First-principles data

At the PBEsol level, polar orthorhombic (Pca21) ZrO$_{2}$ with Al on 6.25% of the cation sites and Cl on 3.12% of the anion sites (fully relaxed (zero stress), one Zr$_{30}$Al$_{2}$O$_{62}$Cl$_{2}$ SQS realization, single ferroelectric domain, Voigt axes 1 ∥ long lattice vector and 3 ∥ P counted from fluorite) (remark: not checked against measurements) shows a stiffness matrix element C44 of 76 GPa, a stiffness matrix element C55 of 58 GPa and a stiffness matrix element C66 of 97 GPa.
According to r²SCAN, an O atom (bonded to 2 Ga and 1 Zn; 3.95 Å from the defect) at interstitial H (charge +1; as a hydroxyl; nearest metals Ga at 2.3 Å, Zn at 2.4 Å, Ga at 2.5 Å, Ga at 2.5 Å and Zn at 2.6 Å) in amorphous Ga-Zn oxide (Ga:Zn = 2:1) (remark: such values missed their lab check; a learned potential made the glass; the sign means little, as η is near 1) has a ¹⁷O quadrupolar coupling constant C_Q of -4.84 MHz and an asymmetry parameter η of the electric field gradient tensor of 0.98.
According to HSE06 ΔSCF on r2SCAN geometries, an O atom (neighbours Zn at 1.87 Å (which has 4 O), Ga at 1.87 Å (3 O), Zn at 1.91 Å (4 O); 2.42 Å from the defect) at an O vacancy (charge 0; the missing O was bonded to 1 Ga and 3 Zn; nearest metals Ga at 1.5 Å, Zn at 1.6 Å, Zn at 2.7 Å, Zn at 2.8 Å and Zn at 3.1 Å) in amorphous GaZnO_x (Ga/Zn = 1/5) (remark: not checked against measurements; a learned potential made the glass) has a XPS chemical shift ΔE$_{b}$ of the O 1s level relative to its mean in the defect-free film of -0.34 eV.
At the optB88-vdW//rev-vdW-DF2 level, NH$_{3}$ on Rh(111) with 3.0 preadsorbed PF$_{3}$ per nm² (supercell area of 1.01 nm²) (remark: the same calculation in rev-vdW-DF2 missed its lab check on clean surfaces) shows an adsorption energy ΔE$_{ads}$ (exothermic negative) of -1.29 eV and a change in adsorption energy relative to the clean surface (positive = weaker binding) of -0.15 eV.
At the binary-encounter-Bethe (BEB) theory on G0W0 levels//ωB97X-D3(BJ) level, gaseous GeCl3(NC4H8) (name: trichloro(pyrrolidino)germane) (remark: not checked against measurements) shows a total electron-impact ionization cross section at 70 eV of 25.9 Å², a total electron-impact ionization cross section at 100 eV of 25.0 Å², a total electron-impact ionization cross section at 200 eV of 19.4 Å², a total electron-impact ionization cross section at 500 eV of 11.2 Å² and a total electron-impact ionization cross section at 1000 eV of 6.74 Å².
At the LAK on r2SCAN geometries level, a Ga atom (bonded to 4 O; 2.76 Å from the defect) at an O vacancy (charge +2; the missing O was bonded to 2 In, 1 Ga and 1 Zn; nearest metals In at 2.3 Å, Zn at 2.5 Å, Ga at 2.8 Å, In at 2.8 Å and Ga at 3.0 Å) in In-Ga-Zn oxide (amorphous, 1:1:2 metal atomic ratio) (remark: such values missed their lab check; a learned potential made the glass) shows a ⁷¹Ga quadrupolar coupling constant C_Q of 17.8 MHz.
At the PBEsol level, sphalerite-type ZnO with Na and Y occupying 4.17% and 4.17% of the cation sublattice, respectively (fully relaxed Zn$_{44}$Na$_{2}$Y$_{2}$O$_{48}$ supercell, one special quasi-random structure) (remark: not checked against measurements) shows an E − E$_{wz}$ of 28.8 meV per formula unit.
At the r²SCAN level, the Zr$_{\mathrm{Ga}}$–V$_{\mathrm{Ga}}$ center in beta-Ga$_{2}$O$_{3}$ (Ga sites with 4 O at avg. 1.84 Å and 6 O at avg. 2.00 Å, spin moment 1 μB for charge -1 and 0 μB for charge -2, metastable state at charges -1 and -2) (remark: one charge is never the lowest (negative U); this method missed its lab check) shows a charge-state transition level (−1/−2) referenced to the VBM of 1.23 eV and a charge-state transition level (−1/−2) under the CBM of 1.79 eV.